compound & symmetry & theory & remark & mixing energy relative to CoNiSi4 and CoRuSi4 in the Pmmn structure [meV per atom] \\
\hline
Co2NiRuSi8 & Pmm2 & DFT-LDA & doubtful: it includes the strain energy of another functional's geometry & 14.44 \\